Relaxed structures from a DFT study of the reaction AsH3(g) → AsH2* + H* (dissociative adsorption; AsH2 goes to the Ga atom and H to the N atom) at two bonded surface atoms (bare Ga and bare N) on clean GaAs(110)

They can include metastable forms and reference structures, such as a clean host or a free molecule. Learned potentials proposed many of the starting structures, and made any amorphous part.

A slab (As30Ga30H15N), relaxed in r2SCAN+rVV10 with the first 24 atoms held:
76
Lattice="11.9806 0 0 0 11.2954 0 0 0 25" pbc="T T F"
H 0 0.529 6.033
H 3.994 0.529 6.033
H 7.987 0.529 6.033
H 1.997 3.73 6
H 5.99 3.73 6
H 9.984 3.73 6
H 0 6.176 6.033
H 3.994 6.176 6.033
H 7.987 6.176 6.033
H 1.997 9.378 6
H 5.99 9.378 6
H 9.984 9.378 6
As 0 1.412 7.282
As 3.994 1.412 7.282
As 7.987 1.412 7.282
Ga 1.997 2.824 7.282
Ga 5.99 2.824 7.282
Ga 9.984 2.824 7.282
As 0 7.06 7.282
As 3.994 7.06 7.282
As 7.987 7.06 7.282
Ga 1.997 8.472 7.282
Ga 5.99 8.472 7.282
Ga 9.984 8.472 7.282
Ga 3.996 5.57 9.234
Ga 7.984 5.58 9.249
Ga 3.992 11.212 9.223
Ga 7.993 11.22 9.244
Ga 11.976 11.221 9.243
As 1.995 4.165 9.291
As 5.994 4.164 9.285
As 9.984 4.165 9.301
Ga 0.001 5.58 9.251
As 1.991 9.808 9.291
As 5.995 9.81 9.291
As 9.984 9.795 9.302
As 3.996 1.307 11.222
Ga 5.981 2.741 11.246
As 3.992 6.98 11.246
As 0.006 1.315 11.267
As 7.983 1.317 11.264
Ga 2.011 2.742 11.257
Ga 9.984 2.73 11.267
As 0.012 6.952 11.297
As 7.969 6.952 11.296
Ga 2.003 8.4 11.27
Ga 5.98 8.405 11.273
Ga 9.981 8.363 11.274
As 2.033 4.149 13.281
As 5.956 4.126 13.255
As 9.981 4.141 13.283
Ga 4.01 5.592 13.278
As 2.03 9.843 13.276
As 9.976 9.816 13.257
As 5.967 9.854 13.279
Ga 0.006 11.214 13.315
Ga 7.98 11.242 13.327
Ga 3.999 0.037 13.356
Ga 0.012 5.547 13.357
Ga 7.961 5.539 13.351
N 3.958 1.394 14.707
Ga 2.24 2.175 14.696
Ga 1.993 7.987 14.813
Ga 5.996 7.997 14.812
Ga 9.989 7.981 14.817
Ga 5.652 2.288 14.851
Ga 9.964 2.298 14.865
As 4 6.798 15.45
As 0.108 1.121 15.458
As 7.845 1.139 15.458
As 0.005 6.796 15.495
As 7.983 6.799 15.486
As 5.32 3.567 17.134
H 6.166 4.773 17.418
H 4.001 4.092 17.627
H 5.689 2.748 18.342

A slab (As30Ga30H15N), relaxed in r2SCAN+rVV10 with the first 24 atoms held:
76
Lattice="11.9806 0 0 0 11.2954 0 0 0 25" pbc="T T F"
H 0 0.529 6.033
H 3.994 0.529 6.033
H 7.987 0.529 6.033
H 1.997 3.73 6
H 5.99 3.73 6
H 9.984 3.73 6
H 0 6.176 6.033
H 3.994 6.176 6.033
H 7.987 6.176 6.033
H 1.997 9.378 6
H 5.99 9.378 6
H 9.984 9.378 6
As 0 1.412 7.282
As 3.994 1.412 7.282
As 7.987 1.412 7.282
Ga 1.997 2.824 7.282
Ga 5.99 2.824 7.282
Ga 9.984 2.824 7.282
As 0 7.06 7.282
As 3.994 7.06 7.282
As 7.987 7.06 7.282
Ga 1.997 8.472 7.282
Ga 5.99 8.472 7.282
Ga 9.984 8.472 7.282
Ga 3.992 5.573 9.236
Ga 3.996 11.208 9.219
Ga 7.989 11.218 9.24
Ga 11.975 11.219 9.241
As 1.993 4.167 9.288
As 5.993 4.17 9.287
As 9.985 4.165 9.3
Ga 0.001 5.584 9.252
Ga 7.989 5.584 9.255
As 1.991 9.808 9.293
As 5.996 9.804 9.29
As 9.983 9.794 9.305
As 3.995 1.31 11.216
Ga 2.007 2.741 11.249
As 3.993 6.978 11.248
As 0.005 1.315 11.263
As 7.98 1.321 11.258
Ga 9.984 2.731 11.265
Ga 5.979 2.75 11.251
As 0.015 6.951 11.301
As 7.975 6.951 11.303
Ga 2.006 8.4 11.274
Ga 5.983 8.395 11.268
Ga 9.984 8.365 11.28
Ga 4.01 0.01 13.329
As 2.039 4.147 13.267
As 9.976 4.143 13.279
As 5.953 4.169 13.268
Ga 3.987 5.623 13.302
As 2.028 9.838 13.287
As 5.967 9.82 13.257
As 9.981 9.819 13.267
Ga 0.011 11.219 13.311
Ga 7.964 11.218 13.297
Ga 0.012 5.541 13.363
Ga 7.975 5.572 13.386
N 4.005 1.385 14.697
Ga 2.281 2.187 14.685
Ga 5.716 2.209 14.676
Ga 2 7.976 14.828
Ga 9.98 7.979 14.831
Ga 10 2.305 14.858
Ga 5.993 8.126 15.004
As 7.853 1.14 15.435
As 0.141 1.121 15.457
As 0.001 6.795 15.491
As 3.994 6.788 15.466
As 7.986 6.807 15.51
H 4.885 10.969 16.82
As 5.713 9.738 17.077
H 6.797 10.365 17.908
H 4.889 9.156 18.196

A slab (As30Ga30H15N), relaxed in r2SCAN+rVV10 with the first 24 atoms held:
76
Lattice="11.9806 0 0 0 11.2954 0 0 0 25" pbc="T T F"
H 0 0.529 6.033
H 3.994 0.529 6.033
H 7.987 0.529 6.033
H 1.997 3.73 6
H 5.99 3.73 6
H 9.984 3.73 6
H 0 6.176 6.033
H 3.994 6.176 6.033
H 7.987 6.176 6.033
H 1.997 9.378 6
H 5.99 9.378 6
H 9.984 9.378 6
As 0 1.412 7.282
As 3.994 1.412 7.282
As 7.987 1.412 7.282
Ga 1.997 2.824 7.282
Ga 5.99 2.824 7.282
Ga 9.984 2.824 7.282
As 0 7.06 7.282
As 3.994 7.06 7.282
As 7.987 7.06 7.282
Ga 1.997 8.472 7.282
Ga 5.99 8.472 7.282
Ga 9.984 8.472 7.282
Ga 3.993 5.572 9.236
Ga 3.993 11.209 9.215
Ga 7.992 11.221 9.245
Ga 11.976 11.221 9.245
As 1.993 4.167 9.29
As 5.994 4.167 9.288
As 9.984 4.164 9.3
Ga 0 5.581 9.251
Ga 7.987 5.581 9.251
As 1.99 9.808 9.29
As 5.996 9.808 9.29
As 9.984 9.796 9.304
As 3.994 1.306 11.208
As 3.993 6.979 11.249
As 0.006 1.32 11.266
As 7.982 1.319 11.266
Ga 2.011 2.743 11.254
Ga 5.977 2.742 11.251
Ga 9.984 2.733 11.268
As 0.011 6.95 11.299
As 7.975 6.949 11.298
Ga 2.001 8.397 11.267
Ga 5.985 8.397 11.268
Ga 9.983 8.368 11.28
Ga 3.993 0.01 13.32
As 2.036 4.144 13.276
As 5.952 4.143 13.27
As 9.984 4.14 13.287
Ga 3.995 5.604 13.293
As 2.018 9.843 13.268
As 5.97 9.844 13.268
As 9.983 9.824 13.267
Ga 0.008 11.234 13.322
Ga 7.977 11.237 13.325
Ga 0.016 5.546 13.363
Ga 7.97 5.546 13.363
N 3.99 1.369 14.667
Ga 2.288 2.196 14.729
Ga 5.688 2.207 14.74
Ga 1.991 7.997 14.814
Ga 5.998 7.998 14.814
Ga 9.986 7.98 14.823
Ga 9.98 2.303 14.878
As 0.133 1.13 15.47
As 7.847 1.134 15.472
As 0.008 6.798 15.496
As 3.995 6.817 15.459
As 7.982 6.799 15.495
H 5.173 3.703 16.437
H 2.982 3.687 16.534
As 4.121 3.776 17.553
H 4.141 2.262 17.722
